Calculated properties

formula & space group & method & formation energy referenced to the C2/m phases of SiS and SiSe [meV atom⁻¹] \\
\hline
monoclinic Si$_2$SeS & #5 & rVV10 & 0.595 \\